First-principles data

Q: What does r2SCAN-D4//rev-vdW-DF2 give for gaseous AlC8H20NO in the saturated vapor over solid Al2(C6H14NO)2(Me)4 (C6H14NO has SMILES CC(C)N([O-])C(C)C) (molecular crystal, space group P-1, 1 formula unit per primitive cell) (remark: the same calculation in rev-vdW-DF2 missed its lab check on differences between like compounds; melting and decomposition are ignored; this method overstates metal-organics' vapor pressures, on average over tenfold; a very soft mode may overstate the entropy and pressure)?
A: The mole fraction at the temperature giving a vapor pressure of 1 Torr is 2.4e-05.